Simulation summary

W₂MnPtNi₂ [P4mm] by PET-OMat-S (machine-learned potential) (remark: not the ground state) => lowest zone-center optical phonon frequency (negative if imaginary) 65.02 cm-1
In₃Al₅N₇P [P3m1] by PET-OMAD-S (machine-learned potential) => lowest zone-center optical phonon frequency (negative if imaginary) 39.32 cm-1
Hf₄CoNi₃Si₄ [Pm] by MACE-MPA-0 (machine-learned potential) => lowest zone-center optical phonon frequency (negative if imaginary) 80.36 cm-1
FeAu₄Cu₃ [Pmmm] by DFT (PBEsol) => lowest zone-center optical phonon frequency (negative if imaginary) -29.10 cm-1
ZnAl₂HfN₄ [I4̄2m] by optPBE-vdW => lowest zone-center optical phonon frequency (negative if imaginary) 161.9 cm-1
ScTe₂ [Immm] by SevenNet-l3i5 (machine-learned potential) => lowest zone-center optical phonon frequency (negative if imaginary) 47.73 cm-1
Ti₄IrAu [P4/mmm] by SevenNet-0 (machine-learned potential) => lowest zone-center optical phonon frequency (negative if imaginary) 55.83 cm-1
Na4ZnSb2 [R-3m] by PET-MAD-S 1.6+D3(BJ) (machine-learned potential) => lowest zone-center optical phonon frequency (negative if imaginary) 14.51 cm-1
MnFeSn [Pnma] by DFT (r2SCAN) (remark: doubtful) => lowest zone-center optical phonon frequency (negative if imaginary) 69.72 cm-1
YTiPt₆ [P4/mmm] by HSE03 => lowest zone-center optical phonon frequency (negative if imaginary) 83.71 cm-1
BeCdHgTe₃ [Cm] by DFT (PBEsol) => lowest zone-center optical phonon frequency (negative if imaginary) 29.67 cm-1
BaNi₃ [R3̄m] by MACE-MPA-0 (machine-learned potential) => lowest zone-center optical phonon frequency (negative if imaginary) 52.51 cm-1
Hf₅Ir₄Pd [P4/mmm] by PET-MAD-S 1.6 (machine-learned potential) => lowest zone-center optical phonon frequency (negative if imaginary) 30.37 cm-1
Ti6NO [R-3] by DFT (PBEsol) => lowest zone-center optical phonon frequency (negative if imaginary) 159.9 cm-1
Pt10CuNi [P2/m] by EAM (force field) => lowest zone-center optical phonon frequency (negative if imaginary) -41.32 cm-1
YPd5Ge2 [Immm] by PET-OMat-S (machine-learned potential) => lowest zone-center optical phonon frequency (negative if imaginary) 48.53 cm-1